Simulation summary

Ca4AsTe2Cl [I4/mmm, #139] by HSE06 => calculated smallest direct gap 2.354 eV
In2AlP2As [P3m1], -1.5% biaxial strain in the (0001) plane by HSE06 => calculated smallest direct gap 1.875 eV
Ba3HfSnPbO9 [P3m1, #156] by HSE06 => calculated smallest direct gap 3.090 eV
cuprite (Cu2O), at 4 GPa by HISS => calculated smallest direct gap 2.893 eV; vs measured: Cu2O (Pn-3m) at ambient pressure: band gap 2.0 eV (0 K)